Calculated properties

amorphous InGaZnO4 (cooled at 3 K/ps), O atom (bonded to 3 In and 1 Ga at 1.92 to 2.28 Å), defect-free, quenched sample 8 / HSE06 on r2SCAN geometries (remark: such values missed their lab check; a learned potential made the glass) / ¹⁷O quadrupolar coupling constant C_Q: -1.68 MHz